{"formula": "quartz (silicon(IV) oxide)", "sg": "#154", "case": "Li-N pair (Liᵢ–N_O), charge +1, C1 symmetry, atom: the defect's N, with 2 Si and 1 Li as neighbours", "xc": "r²SCAN", "maximum eigenvalue of the atom's 3×3 on-site Hessian block (all other atoms frozen) [eV/Å²]": 45.8, "on-site force constant along the intermediate principal axis (all other atoms fixed) [eV/Å²]": 12.6, "lowest eigenvalue of the single-atom Hessian (all other atoms frozen) [eV/Å²]": 7.15}